{"formula": "ordered Tl2CTe2.5Se0.5", "sg": "C2", "xc": "r2SCANh", "computed bandgap energy [eV]": 1.24}
{"formula": "C2N2S2Se", "sg": "Pnma", "case": "at 1 GPa", "xc": "HSE06+D3(BJ)", "computed bandgap energy [eV]": 3.08}
{"formula": "Nb10W", "sg": "C2/m", "xc": "r2SCAN", "computed bandgap energy [eV]": 0.00}
{"formula": "SiTe2", "sg": "I4/mcm", "xc": "r2SCAN", "computed bandgap energy [eV]": 0.00}
{"formula": "C5H6O2", "sg": "P21/c", "xc": "B1WC", "computed bandgap energy [eV]": 4.06}
{"formula": "ordered SrHf0.5Ti0.5Se3", "sg": "P4mm", "case": "at 1.5 GPa", "xc": "HSE06", "computed bandgap energy [eV]": 0.00}
{"formula": "AlS2", "sg": "P-1", "xc": "HSE06+D3", "computed bandgap energy [eV]": 2.51}
{"formula": "ordered Hg0.125Zn0.875S0.875Se0.125", "sg": "P3m1", "xc": "HSE06", "computed bandgap energy [eV]": 1.20}